Simulation summary

Compound & Case & Method & Al-Cl internuclear distance for the bond formed in going from reactants to products [Å] & Bond order (Mayer) of the Al–Cl bond formed on going from reactants to products \\
\hline
the product complex of the gas-phase ligand exchange BHCl2 + AlH3 → BH2Cl + AlH2Cl & singlet & ωB97X-D3(BJ) & 2.09 & 1.21 \\
prereaction complex for the ligand exchange MoH$_{2}$Cl$_{2}$(g) + AlH$_{3}$(g) → MoH$_{3}$Cl(g) + AlH$_{2}$Cl(g) & triplet & ωB97X-D3(BJ) & 3.97 & 0.00 \\